Simulation summary

With r2SCAN, we obtain for an YB₁₂ contact to Si(100) a γ_int of 1.66 J/m2.

With r2SCAN, we obtain for a TaB contact to AlGaN₂(0001) a γ_int of 1.58 J/m2.

Calculations on a Zr contact to InAlP₂(001) with r2SCAN yield a γ_int of -1.72 J/m2.

Calculations on a Zr₂Ga contact to InGaP₂(001) with r2SCAN yield a γ_int of -0.71 J/m2.

With r2SCAN, we obtain for Ni5Ga3 on AlN(10-10) a γ_int of 2.20 J/m2.

Calculations on VPt2 on AlGaAs2(001) with r2SCAN yield a γ_int of 0.74 J/m2.

Calculations on ScCo on Ge(001) with r2SCAN yield a γ_int of 0.03 J/m2.

With r2SCAN, we obtain for ScGa2 on Si(001) a γ_int of 0.70 J/m2.

With r2SCAN, we obtain for a WSi₂ contact to F-terminated diamond(111) a γ_int of -3.13 J/m2.

With r2SCAN, we obtain for a Nb₃Ga contact to N-terminated diamond(100) a γ_int of 2.25 J/m2.

Calculations on a Ta₂AlC contact to H-terminated diamond(111) with r2SCAN yield a γ_int of 2.09 J/m2.

With r2SCAN, we obtain for HfGa3 on GaN(000-1) a γ_int of 0.48 J/m2.